First-principles data

Task: estimate the DFT-r2SCAN result for orthorhombic WRuO₅ (Amm2) (+2.25% isotropic strain within the (010) plane).
Answer: length of lattice vector a 3.825 Å, lattice constant b 3.873 Å, cell length c 12.64 Å, ρ_calc 6.474 g cm⁻³, mean NN distance 1.899 Å and distance from ruthenium to the closest atom in its first coordination shell 1.912 Å